Simulation summary

At the DD-PBE0 on HSE06 geometries level, a titanium interstitial (Ti_i) in 4H-silicon carbide (4H polytype, charge +1, spin 3/2, about C3v symmetry, nucleus: Si with 4 C at 1.79 to 1.98 Å and 1 Ti at 2.22 Å, 2.22 Å from the atom with the most spin, mean of 3 alike) (remark: the isotropic part lacks core polarization) shows a ²⁹Si isotropic hyperfine coupling constant of -4.46 MHz and a silicon-29 dipolar hyperfine coupling constant (A∥ − A_iso)/2 of -2.24 MHz.